[a mean-field microkinetic model on optB88-vdW//rev-vdW-DF2 (worse than guessing on published processes)] Ir growth on Ir(211) by thermal ALD with alternating pulses of Ir(Cp)(COD) and HCOOH, doses: 10 Pa for 2 s then 100 Pa for 10 s, with 5 s purges, cod: 1,5-cyclooctadiene (remark: this model missed its lab check; every site acts as a step edge in the model; the model has no sink for the precursor's carbon, so any that stays limits growth; no growth of Ir, with solid C favoured; that may be false, as this functional puts deposition too far uphill): net growth per cycle (GPC) of Ir at 100 °C = 0.00 atoms/nm², net growth per cycle (GPC) of Ir at 200 °C = 0.00 atoms/nm², net growth per cycle (GPC) of Ir at 300 °C = 0.00 atoms/nm²
[r²SCAN] monoclinic gallium oxide, point defect Pd_Ga, in its lowest form at each charge (remark: the supercell may bias an open shell's anisotropy; not checked against measurements): rate of change of the formation energy with equibiaxial tensile strain in (001), charge -1, Fermi level at the top of the valence band = -159 meV/%, rate of change of formation energy with axial tensile strain, stress applied along [100] only, charge -1, electron chemical potential at the valence band maximum = -34 meV/%
[HSE06 (relaxed in HSE06)] an O vacancy in amorphous InGaZnO4 of low density (5.53 g/cm³), mean over samples (remark: a learned potential made the glass; not checked against measurements; the RPA puts such levels lower in energy): +2/0 transition level depth below the conduction band edge, from the global-minimum site of each charge state = 0.05 eV
[r2SCAN-D4/SMD//B3LYP-D4] breaking of the germanium–germanium bond in GeH2(GeH3)-GeH3 (a molecular model of germanium) by HF-assisted reaction with liquid water, 3 further explicit waters, etchant at 1 mol/L, direct path with no adduct (remark: this method missed its lab check): ΔG of the reactant complex vs. separated reactants (25 °C) = 26.7 kJ/mol, Gibbs energy of the transition state relative to the separated reactants (Ge-O forms, Ge-Ge breaks and H transfer, 25 °C) = 164.6 kJ/mol, Gibbs free energy of the product complex relative to the separated reactants at 25 °C = 43.3 kJ/mol
[DFT-LDA] SrHfO3 (perovskite, 8 f.u. cell, 1 Nb in place of Hf, 1 N in place of O), lowest arrangement found, stress-free, space group P1, pseudocubic axes a ≤ b ≤ c, single domain at 0 K and fixed strain (remark: the same calculation in r2SCAN+rVV10 missed its lab check; the cell is polar, so this may be a frozen ferroelectric's response): average static permittivity ⟨εs⟩ = 31.3, static dielectric constant ε0 in the a direction = 33.4, total (electronic + ionic) dielectric constant along b = 31.0, c-axis static κ = 29.5
[r²SCAN] wurtzite GaN in P63mc, interstitial Na, in the lowest form on its migration path (remark: not checked against measurements): lowest principal elastic dipole moment at charge +1 and EF = Ev (positive sign: defect expands the lattice) = 8.4 eV, median eigenvalue of Pij for q = +1 and EF = Ev (positive = lattice expansion) = 15.7 eV, maximum eigenvalue of the elastic dipole tensor Pij for q = +1 and EF = E_VBM (positive = expansive) = 15.7 eV
[harmonic transition-state theory on optB88-vdW//rev-vdW-DF2] surface reaction SiHCl2_ads → SiHCl_ads + Cl_ads on single-crystal Ru(0001) (remark: the same calculation in rev-vdW-DF2 missed its lab check on barriers; the barrier may be far too high, as the path may not begin at the reactant's lowest pose): log10 k_fwd (s⁻¹) at 200 °C = 6.4, log10 k_fwd (s⁻¹) at 300 °C = 7.5, log10 k_fwd (s⁻¹) at 400 °C = 8.2, log10 of the backward rate constant in site⁻¹ s⁻¹ at 300 °C and unit coverages = 2.6
[r2SCAN+rVV10//rev-vdW-DF2] AlH2F on Rh(111) (remark: the same calculation in rev-vdW-DF2 missed its lab check on binding energies; a bond is so stretched that an adsorbate may be little more than its pieces; the slab's lower magnetic state isn't used): ΔG_ads (harmonic approximation, 200 °C, 10 Pa) = -2.90 eV, ΔG_ads (harmonic approximation, 300 °C, 10 Pa) = -2.66 eV, ΔG_ads (harmonic approximation, 400 °C, 10 Pa) = -2.42 eV
[transition-state theory on r2SCAN+rVV10] Si0.5Ge0.5(100)-(2×1), with one F on each dimer atom, etch step F2(g) → F (on a further Si) + F (on the site's own Si and its neighbour Ge), with the surface's Si-Ge parted (the first reaction of F2 near the Si-Si back bond of (*Ge)(*GeF)(*Si)SiF), at a site with one Si that starts bonded to F at 1.59, Si at 2.35, Ge at 2.39 and Ge at 2.47 Å, 1.22 nm² cell (remark: this method missed its lab check on barriers; another bond may react more easily; one random arrangement of the alloy; the saddle may be that of another motion): log10 of the reaction rate per free site in s⁻¹ from the gas phase at 1 Torr and 250 °C = 4.9, log10 of the reaction rate per free site in s⁻¹ from the gas phase at 1 Torr and 600 °C = 4.6
[r²SCAN] interstitial H atom in the vicinity of the a-Al2O3/a-SiO2 interface, 1.5 Å into the amorphous SiO2 from interface 2, bonded to 1 O at charge +1, bonded to 1 Al at charge -1, Fermi level at the VBM of amorphous Al2O3, against H2 molecules (remark: one site in one model; not checked against measurements): formation energy, charge state +1 = -2.40 eV, formation energy, charge state 0 = 2.25 eV
[CCSD(T)//ωB97X-D3(BJ)] the gas-phase dissociative ionization e⁻ + GeClBr2 → GeClBr⁺ + Br + 2 e⁻ (remark: not checked against measurements): 0 K thermochemical limit for the reaction = 11.26 eV
[HISS] self-trapped holes (a peroxide at charge +2) in amorphous In-Ga-Zn oxide (In:Ga:Zn = 10:1:1), on atoms within a few Å of an O site at the top of the valence band, originally bonded to In at 2.04 Å, In at 2.06 Å, In at 2.11 Å, Fermi level at the conduction band minimum, against the perfect film (remark: a learned potential made the glass; not checked against measurements, and a related check on crystals missed; one site in one model): formation energy of the defect in the +2 charge state = 3.08 eV
[r²SCAN] molybdenum phosphide in P-6m2, no. 187, free-standing (0001) slab, 2.39 nm thick,, 15 atomic layers, both faces Mo-terminated: relaxed interlayer distance between layers 1 and 2 from the top = 1.392 Å, relaxed interlayer distance between layers 2 and 3 from the top = 1.685 Å, relaxed interlayer distance between layers 3 and 4 from the top = 1.574 Å
[transition-state theory on r2SCAN+rVV10] H-passivated Ge0.875Sn0.125(001)-2×1, except at the reaction site, pseudomorphic to Ge with −1.9% in-plane strain, reaction SiHCl3(g) → SiHCl2* + Cl* (dissociative adsorption) at the two atoms of one dimer (bare Ge and bare Ge), 2.56 nm² cell (remark: this method missed its lab check on barriers; a barrierless path may exist; one random arrangement of the alloy): log10 of the reaction rate per free site in s⁻¹ from the gas at 1 Torr and 300 °C = -0.1, log10 of the reaction rate per free site in s⁻¹ from the gas at 1 Torr and 400 °C = 0.1, log10 of the reaction rate per free site in s⁻¹ from the gas at 1 Torr and 500 °C = 0.2, log10 k_ads→TS (k in s⁻¹) at 300 °C = 7.9, log10 k_ads→TS (k in s⁻¹) at 400 °C = 8.5, log10 k_ads→TS (k in s⁻¹) at 500 °C = 8.9
[HISS] β-silicon nitride, point defect Se_N, on the N site with 3 Si neighbours at a mean 1.74 Å, net spin 0 μB at charge -1 and 1 μB at charge -2, in a metastable form at charge -1 (remark: it has rearranged away from the named sites; one charge is never the lowest (negative U); such barriers missed their lab check, and real ones can be far lower): Eb (Marcus), electron capture, q = -1 = 0.05 eV
[a collision-limit estimate on r2SCAN-D4//PBE0-D3(BJ)] gas-phase reaction VF3 → VF2 + F (remark: not checked against measurements): log10 of an upper bound on the high-pressure rate constant in s⁻¹ at 200 °C = -41.3, log10 of an upper bound on the high-pressure rate constant in s⁻¹ at 300 °C = -31.3, log10 of an upper bound on the high-pressure rate constant in s⁻¹ at 400 °C = -24.3
[ωB97M-V//ωB97X-D3(BJ)] gaseous RhF2(OH), name: difluoro(hydroxo)rhodium (remark: a ground state's spin is unsure): change in cation energy upon geometry optimization from the neutral structure = -0.35 eV
[LC-ωPBE-D3(BJ)/SMD//B3LYP-D4] aqueous cleavage of the Ti-N bond of Ti(OOH)(OH)2-NHTi(OH)3 (a cluster model of titanium nitride in peroxide) by HF, 3 further explicit waters, etchant at 1 mol/L, a path on which the metal first binds the new group (remark: this method missed its lab check; the change with temperature is unreliable; the metal has fewer neighbors than in many solids, so may react far more easily than its film; the metal may hold too few waters; ωB97M-V's barriers on metals are below measured ones; forms with a further bridge, which can be much lower, were left out): lg(k/s⁻¹) per bond from Eyring theory at 80 °C and c(etchant) = 1 mol/L = 7.2
[DFT-LDA] SrZrO3 (perovskite), (111) film at 0% biaxial strain, space group Pnma, pseudocubic axes a ≤ b ≤ c (remark: not checked against measurements): lattice constant a = 4.043 Å, b lattice parameter = 4.065 Å, c lattice parameter = 4.065 Å, volume per f.u. = 66.82 Å3, ⟨B–X–B⟩ angle (B = octahedral cation, X = bridging anion) = 154.2 °, maximum angular distortion of the unit cell from 90° = 0.3 °
[a collision-limit estimate on PBE0-D3(BJ)] the gas-phase reaction InH2(OMe) → InH(OMe) + H (remark: not checked against measurements): log10 of an upper bound on the high-pressure rate constant in s⁻¹ at 200 °C = -13.5, log10 of an upper bound on the high-pressure rate constant in s⁻¹ at 300 °C = -8.2, log10 of an upper bound on the high-pressure rate constant in s⁻¹ at 400 °C = -4.4
[r2SCAN+rVV10] one Ca atom on free-standing single-layer h-BN with a one-ring hole of six atoms, mono-H-terminated at its 6 rim atoms (remark: not checked against measurements): through-plane migration barrier across the sheet from the landing site = 1.43 eV
[HSE06 (partly with r2SCAN force constants) + T-matrix and Boltzmann transport] monoclinic hafnium oxide in P2_1/c, no. 14, point defect Mg_Hf, charge -2, no free-carrier scattering, 1e20 defects/cm³, averaged over directions (remark: the same calculation in r2SCAN missed its lab check on dopants that give free carriers; the defect's scattering is probably a little low; the host's anharmonic force constants fit less well than usual): lattice thermal conductivity suppression (1 − κL/κL,0) at 300 K = 16 %, increase in thermal resistivity at 300 K = 15 m K/kW
[r2SCAN+rVV10//rev-vdW-DF2] the reaction CHCHCHCHCC* + O* → CCHCHCHCC* + OH* on Cu(111) (remark: not checked against measurements): reaction energy with each species adsorbed separately = -0.42 eV
[GGA-PBEsol] polar orthorhombic (Pca21) ZrO2 with Si on 3.12% of the cation sites, stress-free, one quasi-random Zr31SiO64 cell, single domain, axis 1 the long one and 3 along the polarization as counted from fluorite (remark: not checked against measurements): stiffness coefficient C11 = 323 GPa, stiffness coefficient C22 = 351 GPa, stiffness coefficient C33 = 360 GPa, stiffness coefficient C23 = 121 GPa, stiffness coefficient C13 = 101 GPa, stiffness coefficient C12 = 121 GPa